Calculated properties

Crystal  Space group  Functional  Result
Tl2Ge2O7  Imma  hybrid DFT (HSE06)  calculated E_gap 1.1 eV
cubic rubidium fluoride (100) covered by cubic sodium chloride (100), fit 2  -  r²SCAN+rVV10 with HSE06 band edges  valence-band edge of NaCl above that of RbF 0.693 eV; conduction-band edge of NaCl above that of RbF -0.363 eV